Computed values

r2SCAN on r2SCAN+rVV10 geometries gives an N atom (in C4H14N3Zr; bonded to 2 C and Zr; one of 2 alike) of the adsorbed product of the step N-Zr(NMe2)3* + NH3 → N-Zr(NH2)(NMe2)2* + HNMe2 (earlier: Zr(NMe2)4 binds at N-H and loses NMe2 as HNMe2) on β-Si3N4(0001) slab terminated by 6.0 NH2 and 6.0 NH per square nanometer of surface (coverage 0.67 per nm²) (remark: the product may have lower forms) a ground-state Bader charge of N of -1.26 e, an atoms-in-molecules (AIM) charge on N with the core vacancy present and its charge counted of -1.19 e, a gain in QTAIM electron population of the adsorbate due to the core hole (exaggerates the charge transfer) of 0.17 and a max–min spread in initial-state N 1s chemical shifts among like atoms of 0.31 eV.